DFT results

A Ta atom (in F4Ta; bonded to 4 F, and to 3 O of the surface) of reacted TaF5 (split into F4Ta (on Hf and O) and F (on Hf)) on clean m-HfO₂(1̄11) (coverage 0.76 per nm²) was studied in r2SCAN ΔSCF on r2SCAN+rVV10 geometries (remark: its lab check passed, but had no case like this; its calibration, in a metal, may not carry over; other products may be lower; less sure for a transition metal in a compound), where its core-level Ta 4f7/2 binding energy (from the vacuum level of the adsorbate-free surface, calibrated to one measured line) equals 32.53 eV.
A surface Ta atom (bonded to 4 N, and to O and C of the adsorbate; 0.5 Å below the adsorbate-free surface's top heavy atom; one of 2 alike) beside intact adsorbed CO2 on structurally distorted (100)-oriented cubic TaN with a bare surface (coverage 0.65 per nm²) was studied in r2SCAN ΔSCF on r2SCAN+rVV10 geometries (remark: its lab check passed, but had no case like this; the thin slab distorts; the surface is metastable, as it has a lower form; the slab is probably too thin, so it may be 0.4 eV off; its calibration, in a metal, may not carry over; a bond of the surface opens), where its core-level Ta 4f7/2 binding energy (from the Fermi level, calibrated to one measured line) equals 23.88 eV.
Within PBEsol ΔSCF on r2SCAN+rVV10 geometries, a surface Ta atom (bonded to 10 Ta, and to N of the adsorbate; 0.3 Å above the adsorbate-free surface's top heavy atom; one of 4 alike) beside the adsorbed product of the step Ti(NMe2)4 → Ti(NMe2)3* + NMe2* on bare Ta(110) (coverage 0.81 per nm²) (remark: its lab check passed, but had no case like this; the product may have lower forms) is found to have a core-level Ta 4f7/2 binding energy (from the Fermi level, calibrated to one measured line) of 22.12 eV and a core-level Ta 4f7/2 binding-energy shift (relative to the substrate's own line) of 0.55 eV.